F-43m InP containing 7.3×10²⁰ cm⁻³ of S_P defects (3.7% of P sites), neutral dopants in a periodic supercell, lattice constants fixed at the undoped r2SCAN+rVV10 values, without SOC / HSE06 on r2SCAN geometries (remark: this method missed its lab check; the sampled k-points may miss some valleys) / optical (conductivity) effective mass of electrons: 0.278 mₑ / intraband plasma frequency: 1.90 eV
R3m InGaZnO₄ with Sb substituted for 6.25% of the Zn atoms (7.7×10²⁰ cm⁻³), Ga and Zn ordered into separate layers, periodic C1h impurity centers in the neutral charge state, lattice vectors from r2SCAN before doping, SOC off / TASK on r2SCAN geometries (remark: the same calculation in HSE06 missed its lab check) / optical (conductivity) effective mass of electrons: 0.448 mₑ / intraband plasma frequency: 1.54 eV
F-43m InAs containing 5.6×10²⁰ cm⁻³ of Si_In defects (3.12% of In sites), neutral dopants in a periodic supercell, lattice constants fixed at the undoped r2SCAN+rVV10 values, without SOC / LAK on r2SCAN geometries (remark: the same calculation in HSE06 missed its lab check; the sampled k-points may miss some valleys) / optical (conductivity) effective mass of electrons: 0.263 mₑ / intraband plasma frequency: 1.71 eV